* Ba2MnRuO6 (space group C2/m): r²SCAN+U hull distance 0.0 meV per atom, theoretical density 6.56 g/cc